[DFT (r2SCAN)] SiGe (001)–Ni₄B₃ interface: interfacial energy = 0.62 J/m²
[r²SCAN+rVV10] Pnma LaScO3(100) on Fm-3m Pd(110) (remark: an idealized interface; this method failed its lab check): inverse interfacial capacitance density including ionic relaxation = 0.6 m²/F, extra SiO₂-equivalent thickness with electronic and lattice screening = 0.2 Å
[r²SCAN+rVV10] Na (110)/IrSi (011) (MnP structure) interface: W_sep = 1.60 J/m², W_adh (upper limit 2 × metal surface energy) = 0.53 J/m², Young contact angle θY = 0 °, separation between the metal and substrate slabs = 1.72 Å
[r²SCAN with HSE06 band edges] β-Ga₂O₃ (001)–TiB₂ interface (remark: this method failed its lab check): φBn = 0.34 eV, φBp = 3.85 eV
[DFT (r2SCAN)] crystalline NbTc/ZrO₂ interface, with 2 interfacial O atoms per nm² (remark: a learned potential made the glass): Φm of the separated electrode = 4.844 eV, work per unit area to separate the interface without relaxation = 3.236 J/m²
[r²SCAN+rVV10] Fm-3m CoSi2(111) on P-62m Pd2Si(0001): W_sep = 2.93 J/m², d_min (film–substrate) = 2.41 Å, interfacial contact potential = 0.70 eV
[DFT (r2SCAN)] O-terminated diamond (001)–Mo₃Si interface: interfacial energy = -1.13 J/m²
[r²SCAN+rVV10] cubic ScAl₃ (111) on monoclinic Ta₂O₅ (100): d_min (film–substrate) = 1.86 Å, dipole potential step across the interface = -0.06 eV
[r²SCAN+rVV10] cubic CoGa (110) on rock-salt PbPo (110): d_min (film–substrate) = 2.67 Å, dipole potential step across the interface = 0.82 eV
[r²SCAN+rVV10] hexagonal CrSb (101̄0) on tetragonal KN₃ (112): d_min (film–substrate) = 2.09 Å, dipole potential step across the interface = 2.50 eV
[DFT (r2SCAN)] SrTl/HfO₂ interface (remark: a learned potential made the glass): Φm of the separated electrode = 2.566 eV, work per unit area to separate the interface without relaxation = 2.074 J/m²
[r²SCAN+rVV10] cubic SrTl (110) on rhombohedral Ga₇Te₁₀ (011̄2) (remark: this method failed a lab check: work of separation): W_sep = 1.25 J/m²